First-principles data

HSE06 predicts that O at a regular Si–Si bond near the interface of SiO$_2$ on Si$_{0.5}$Ge$_{0.5}$(001) held at the Si lattice constant by strain (1.6 angstroms inside the Si$_{0.5}$Ge$_{0.5}$ from interface 1) (remark: one site in one model; not checked against measurements) has an energy released on binding a free O atom, with the defect in charge state 0 both before and after of 7.05 eV, a binding energy of O in the p-type limit (E$_F$ at the Si$_{0.5}$Ge$_{0.5}$ VBM, free-atom reference, positive if bound) of 7.05 eV, an O binding energy E$_b$ (free-atom reference, positive if bound, E$_F$ at Si$_{0.5}$Ge$_{0.5}$ midgap) of 7.05 eV and a BE w.r.t. free O atom (positive = bound, E$_F$ at Si$_{0.5}$Ge$_{0.5}$ CB edge) of 7.05 eV.

HSE06 predicts that an As vacancy with added O near the interface of Al2O3 on As-terminated GaAs(001) (0.7 Å into the GaAs from interface 1, the upper As-terminated (001) face of GaAs against Al2O3) (remark: one site in one model; the defect moves or rebonds away from this site; includes a wider rearrangement of the stack; not checked against measurements) has an energy released on binding a free O atom, with the defect in charge state +1 both before and after of 8.36 eV, an energy released on binding a free O atom, with the defect in charge state 0 both before and after of 7.51 eV and a binding energy of O in the p-type limit (E$_F$ at the GaAs VBM, free-atom reference, positive if bound) of 8.35 eV.

HSE06 predicts that a V_N–O complex near the SiO$_2$/polar GaN interface (5.9 Å from the SiO$_2$/N-face GaN(000-1) interface (interface 2), on the GaN side) (remark: one site in one model; not checked against measurements) has an energy released on binding a free O atom, with the defect in charge state +1 both before and after of 7.87 eV, an O binding energy E$_b$ (free-atom reference, positive if bound, E$_F$ at GaN midgap) of 7.87 eV and a BE w.r.t. free O atom (positive = bound, E$_F$ at GaN CB edge) of 7.59 eV.

r2SCAN predicts that an As dangling bond backed by one each of Al, Ga and In, with an O atom added, near the interface of Al$_2$O$_3$ on As-terminated In$_{0.5}$Ga$_{0.5}$As(001) (0.8 Å from interface 2 on the In$_{0.5}$Ga$_{0.5}$As side, bottom As-terminated In$_{0.5}$Ga$_{0.5}$As(001) surface in contact with Al$_2$O$_3$) (remark: one site in one model; the carrier is trapped on other atoms nearby; the site was built around H, so may be tight; a lower structure may be missing; the passivant also bonds to other atoms; not checked against measurements) has an energy released on binding a free O atom, with the defect in charge state 0 both before and after of 6.16 eV.